Computed values

compound; symmetry; method; atomic volume [Å3/atom]
Co6Ta2Mo2O17; R32; r²SCAN+U+rVV10; 12
CaBaCs4H8; P4/nmm; r²SCAN; 25